HSE06+D3(BJ)-ATM run on tetragonal AgSbNb2O7 (I-4m2, no. 119), under an applied pressure of 2.5 GPa finished: calculated band gap E_g = 2.3 eV
rev-vdW-DF2 run on CdHg4S5 (I-4m2) (remark: doubtful) finished: elastic constant C44 = 20.56 GPa, isotropic Poisson ratio (VRH) = 0.389, isotropic aggregate V_P = 3.249 km s⁻¹, aggregate shear-wave velocity V_S = 1.386 km s⁻¹, Debye characteristic temperature from elastic data = 156.1 K
PBE+D3(BJ) run on tetragonal Na5AsF2 (P4/mmm, no. 123), under an applied pressure of 12 GPa finished: electronic density of states near the Fermi level (within about 0.2 eV) = 0.177 states/eV per atom
revPBE run on WMoTe4 (P-6m2) finished: conduction-band effective mass = 0.47 m0
PBEsol run on orthorhombic Hf2ZrNbO8 (Pmm2, no. 25) finished: cell volume per atom = 11 Å³ per atom
PBE run on GeHfO3 (Pm-3m) finished: mass density = 7.232 g cm⁻³, nearest-neighbor distance averaged over all atoms = 2.217 angstrom, cell parameter a = 4.095 angstrom, average of the 12 shortest interatomic distances from the Ge site = 2.896 angstrom
PBEsol run on monoclinic YInGa2Al2P6 (Cm, no. 8), biaxially strained by -0.8% in the (010) plane finished: cell parameter a = 14.78 angstrom, b lattice parameter = 4.000 angstrom, c-axis lattice parameter = 9.482 angstrom, mass density = 3.605 g cm⁻³, nearest-neighbor distance averaged over all atoms = 2.386 angstrom, shortest Al nearest-neighbour distance = 2.326 angstrom
PET-OMAD-S (machine-learned potential) run on tetragonal Ga3P2As (I-4m2, no. 119) finished: E_f = -0.4 eV atom⁻¹
GW (G0W0 from PBE) run on hexagonal WS2 (P63/mmc, no. 194), biaxially strained by +2.4% in the (0001) plane finished: calculated band gap E_g = 1.2 eV; vs expt.: unstrained WS2 (P63/mmc): band gap 1.3 eV (approximate)
PBEsol run on InGa5Sc2N8 (P-42m), +2% uniaxial strain along [001], other dimensions held finished: nearest-neighbor distance averaged over all atoms = 2.003 angstrom, shortest Ga nearest-neighbour distance = 1.976 angstrom, largest Ga–ligand distance in the first coordination shell = 1.982 angstrom
r2SCAN run on monoclinic Ga3AlAs2P2 (Cm, no. 8) finished: cell volume per atom = 22 Å³ per atom
rev-vdW-DF2 run on orthorhombic Sn2AsBr (Amm2, no. 38), -3% [100] uniaxial strain finished: largest As–ligand distance in the first coordination shell = 2.649 angstrom, ⟨ε_⊥⟩ = 0.955 %